Relaxed structures from a DFT study of the gas-phase oxidative addition RhCl(CO)2 + H2S → RhH(SH)Cl(CO)2

They can include metastable forms and fragments. Learned potentials proposed many of the starting structures.

A free molecule (2 C, 1 Cl, 2 H, 2 O, 1 Rh and 1 S atoms, singlet), relaxed in ωB97X-D3(BJ):
9
pbc="F F F"
Rh 0.01 -0.177 0.055
C -1.964 -0.229 0.112
O -3.088 -0.246 0.216
C 0.219 0.37 -1.759
O 0.362 0.724 -2.824
Cl -0.129 -0.869 2.244
H -0.054 1.279 0.407
S 2.281 -0.233 0.133
H 2.363 -0.62 1.416

The reactants' complex (2 C, 1 Cl, 2 H, 2 O, 1 Rh and 1 S atoms, singlet), relaxed in ωB97X-D3(BJ):
9
pbc="F F F"
Rh -0.032 -0.007 -0.35
C -0.857 1.543 0.27
O -1.359 2.493 0.654
C -1.103 -0.08 -1.897
O -1.73 -0.158 -2.84
Cl 1.015 -1.938 -1.098
S 1.482 -0.082 1.492
H 1.904 -1.34 1.255
H 0.68 -0.431 2.514
